Computed values

formula  system  method  remark  result
non-crystalline InGaZnO4  O atom (bonded to 1 In, 1 Ga and 2 Zn; 3.47 Å from the defect) at interstitial H (charge -1; as a hydroxyl; nearest metals Zn at 2.5 Å, Zn at 2.6 Å, In at 2.6 Å, In at 2.8 Å and Ga at 2.9 Å)  DFT (r2SCAN)  not checked against measurements; a learned potential made the glass; metals trap two of the electrons, and in HSE06 such forms are almost never as stable as charge +1; includes a lasting rearrangement of the glass; without the cell's charged background, about 0.2 eV higher per unit of positive charge; with the core hole its sign may differ  initial-state O 1s core-level shift (CLS) from the mean O binding energy in the defect-free film 0.13 eV; defect-induced initial-state shift in the O 1s binding energy of the same atom -0.01 eV
amorphous In-Ga-Zn-O (In:Ga:Zn = 5:1:3)  O atom (bonded to 3 In and 1 Zn; 3.23 Å from the defect) at an O vacancy (charge 0; the missing O was bonded to 2 In and 1 Zn; nearest metals In at 1.4 Å, In at 2.1 Å, Zn at 2.2 Å, In at 3.2 Å and Zn at 3.3 Å)  DFT (r2SCAN)  not checked against measurements; a learned potential made the glass; with the core hole its sign may differ  initial-state O 1s core-level shift (CLS) from the mean O binding energy in the defect-free film 0.75 eV; defect-induced initial-state shift in the O 1s binding energy of the same atom -0.30 eV
amorphous In-Ga-Zn-O (In:Ga:Zn = 2:1:2)  O atom (bonded to 3 In and 1 Zn; 2.70 Å from the defect) at interstitial H (charge -1; as H on metal; nearest metals Zn at 1.7 Å, In at 1.8 Å, In at 2.4 Å, In at 3.1 Å and Zn at 3.6 Å)  DFT (r2SCAN)  not checked against measurements; a learned potential made the glass; usually not the lowest form at this charge; without the cell's charged background, about 0.2 eV higher per unit of positive charge; with the core hole its sign may differ  initial-state O 1s core-level shift (CLS) from the mean O binding energy in the defect-free film 0.29 eV; defect-induced initial-state shift in the O 1s binding energy of the same atom 0.13 eV
a-GaZnO (Ga:Zn = 2:1)  interstitial H (charge -1; with two electrons trapped on metals)  DFT (r2SCAN)  not checked against measurements; a learned potential made the glass; without the cell's charged background, about 0.2 eV higher per unit of positive charge; with the core hole its sign may differ; most sites include a lasting rearrangement of the glass; most sites are probably less stable than at charge +1  O 1s core-level shift ΔEB in the initial-state approximation, averaged over O within 4 Å of the defect excluding hydroxyl groups and referenced to those atoms without the defect (mean value for 6 sites) -0.07 eV; initial-state ΔEB(O 1s) (mean for non-hydroxyl O within 4 Å of the defect, referenced to the same atoms in the defect-free cell, lowest of 6 sites) -0.18 eV; initial-state O 1s BE shift (avg. over non-OH O within 4 Å of the defect vs. same atoms without it, max. of 6 sites) 0.04 eV
a-InZnO (In:Zn = 1:5)  O atom (bonded to 1 In and 2 Zn; to 1 In and 3 Zn without the defect; 3.56 Å from the defect) at an O vacancy holding two H (charge 0; as two H on metals; the missing O was bonded to 3 In; nearest metals In at 2.0 Å, In at 2.3 Å, In at 2.8 Å, Zn at 3.5 Å and Zn at 3.6 Å)  DFT (r2SCAN)  not checked against measurements; a learned potential made the glass; with the core hole its sign may differ  initial-state O 1s core-level shift (CLS) from the mean O binding energy in the defect-free film -0.12 eV; defect-induced initial-state shift in the O 1s binding energy of the same atom -0.06 eV
amorphous In-Ga-Zn-O (In:Ga:Zn = 2:1:1)  O atom (bonded to 1 In and 2 Ga; 3.27 Å from the defect) at an O vacancy (charge +2; the missing O was bonded to 1 In, 1 Ga and 1 Zn; nearest metals Ga at 2.1 Å, Zn at 2.1 Å, In at 2.3 Å, In at 3.7 Å and In at 3.8 Å)  DFT (r2SCAN)  not checked against measurements; a learned potential made the glass; without the cell's charged background, about 0.2 eV higher per unit of positive charge; with the core hole its sign may differ  initial-state O 1s core-level shift (CLS) from the mean O binding energy in the defect-free film 0.66 eV; defect-induced initial-state shift in the O 1s binding energy of the same atom 0.36 eV
amorphous In-Ga-Zn-O (In:Ga:Zn = 1:3:6)  O atom (bonded to 1 Ga and 3 Zn; 3.97 Å from the defect) at interstitial H (charge -1; as a hydroxyl; nearest metals Ga at 2.4 Å, Zn at 2.5 Å, Zn at 2.6 Å, Zn at 2.7 Å and Ga at 2.9 Å)  DFT (r2SCAN)  not checked against measurements; a learned potential made the glass; metals trap two of the electrons, and in HSE06 such forms are almost never as stable as charge +1; includes a lasting rearrangement of the glass; without the cell's charged background, about 0.2 eV higher per unit of positive charge; with the core hole its sign may differ  initial-state O 1s core-level shift (CLS) from the mean O binding energy in the defect-free film 0.29 eV; defect-induced initial-state shift in the O 1s binding energy of the same atom 0.00 eV
a-InZnO (In:Zn = 1:3)  O atom (bonded to 1 In and 3 Zn; 2.92 Å from the defect) at an O vacancy holding one H (charge +1; as H on metal; the missing O was bonded to 3 In and 1 Zn; nearest metals Zn at 2.0 Å, In at 2.1 Å, In at 2.2 Å, In at 2.7 Å and Zn at 2.8 Å)  DFT (r2SCAN)  not checked against measurements; a learned potential made the glass; without the cell's charged background, about 0.2 eV higher per unit of positive charge; with the core hole its sign may differ  initial-state O 1s core-level shift (CLS) from the mean O binding energy in the defect-free film 0.02 eV; defect-induced initial-state shift in the O 1s binding energy of the same atom -0.12 eV
amorphous In2O3  O atom (neighbours In at 2.08 Å (which has 5 O), In at 2.09 Å (6 O), In at 2.21 Å (5 O); 3.61 Å from the defect) at an O vacancy (charge 0; the missing O was bonded to 3 In; nearest metals In at 1.9 Å, In at 2.4 Å, In at 3.1 Å, In at 3.7 Å and In at 3.8 Å)  DFT (r2SCAN)  not checked against measurements; a learned potential made the glass; the structure isn't a minimum in HSE06; it may ionize in a larger cell; includes a lasting rearrangement of the glass; with the core hole its sign may differ  initial-state O 1s core-level shift (CLS) from the mean O binding energy in the defect-free film -0.24 eV; defect-induced initial-state shift in the O 1s binding energy of the same atom -0.47 eV
a-GaZnO (Ga:Zn = 5:1)  O atom (bonded to 3 Ga and 1 Zn; 2.49 Å from the defect) at an O vacancy holding one H (charge -1; as H on metal; the missing O was bonded to 3 Ga; nearest metals Ga at 1.6 Å, Ga at 1.8 Å, Ga at 2.1 Å, Ga at 3.4 Å and Ga at 3.4 Å)  DFT (r2SCAN)  not checked against measurements; a learned potential made the glass; metals trap two of the electrons, and in HSE06 such forms are almost never as stable as charge +1; without the cell's charged background, about 0.2 eV higher per unit of positive charge; with the core hole its sign may differ  initial-state O 1s core-level shift (CLS) from the mean O binding energy in the defect-free film 0.08 eV; defect-induced initial-state shift in the O 1s binding energy of the same atom -0.20 eV
a-GaZnO (Ga:Zn = 1:1)  O atom (bonded to 2 Ga and 1 Zn; 2.97 Å from the defect) at an O vacancy (charge 0; the missing O was bonded to 2 Ga and 1 Zn; nearest metals Zn at 1.6 Å, Ga at 1.6 Å, Ga at 2.7 Å, Zn at 3.7 Å and Ga at 3.7 Å)  DFT (r2SCAN)  not checked against measurements; a learned potential made the glass; with the core hole its sign may differ  initial-state O 1s core-level shift (CLS) from the mean O binding energy in the defect-free film -0.02 eV; defect-induced initial-state shift in the O 1s binding energy of the same atom -0.24 eV
amorphous In-Ga-Zn oxide (In:Ga:Zn = 2:3:1)  O atom (bonded to 1 In, 1 Ga and 1 Zn; 2.59 Å from the defect) at interstitial H (charge -1; as H on metal; nearest metals Ga at 1.8 Å, In at 2.0 Å, Ga at 2.8 Å, Ga at 3.0 Å and Ga at 3.2 Å)  DFT (r2SCAN)  not checked against measurements; a learned potential made the glass; usually not the lowest form at this charge; without the cell's charged background, about 0.2 eV higher per unit of positive charge; with the core hole its sign may differ  initial-state O 1s core-level shift (CLS) from the mean O binding energy in the defect-free film -0.27 eV; defect-induced initial-state shift in the O 1s binding energy of the same atom -0.41 eV